Simulation summary

Mg6N2PSb (space group P4/mmm) | mBJ (remark: doubtful) | mean electron effective mass 0.29 m_e
HfZrO4 (space group P21/m) | rev-vdW-DF2 | mean electron effective mass 1.45 m_e
TaZrSi2 (space group Immm) | PBE | density of states within about 0.2 eV of the Fermi level 0.454 states/eV per atom | mean Fermi velocity 6.220 10⁵ m/s
MoP (space group P-6m2), at 10 GPa | LDA | lowest optical phonon at the zone centre (negative if imaginary) 442.9 cm⁻¹